First-principles data

formula; space group; functional; bulk modulus [GPa]
Sn2CdZnSb4; I-4, No. 82; MACE-MPA-0 (machine-learned potential); 42
InSbSeTe2; R-3m; SevenNet-l3i5+D3(BJ) (machine-learned potential); 39
Sr2Sb2O2Te3; C2/m, No. 12; MACE-MPA-0+D3(BJ) (machine-learned potential); 39
ZnMg3Ge2O8; R-3m, No. 166; rigid-ion Morse (force field); 173